Simulation summary

harmonic transition-state theory on r2SCAN+rVV10//rev-vdW-DF2 predicts that the reaction Ru(acac)(CO)2* → Ru(acac)(CO)* + CO* on Ru(0001) (acac: acetylacetonate) (remark: the same calculation in rev-vdW-DF2 missed its lab check on barriers) has a log₁₀ of the forward rate constant k_f (s⁻¹) at 200 °C of 10.5, a log₁₀ of the forward rate constant k_f (s⁻¹) at 300 °C of 11.3, a log₁₀ of the forward rate constant k_f (s⁻¹) at 400 °C of 11.8 and a lg(k_rev/s⁻¹) at 300 °C, site-normalised, unit coverages of 10.9.